First-principles data

formula, case, theory, remark, stable charge state q at EF = EV (amorphous HfO2) [e], stable charge state at the CBM of amorphous HfO2 [e]
H interstitial near the amorphous HfO2/amorphous SiO2 interface, "depth of 0.5 Å in amorphous SiO2 from interface 2, 1 O neighbor(s) in charge state +1, 1 Si neighbor(s) in charge state -1", TASK, one site in one model; shallow levels aren't counted, 1, -1
an O vacancy near the interface of amorphous HfO2 on amorphous Al2O3, "5.1 Å into the amorphous Al2O3 from interface 2, at a site bonded to 3 Al", DFT-HSE06, one site in one model; shallow levels aren't counted; a lower structure may be missing, 2, 0.00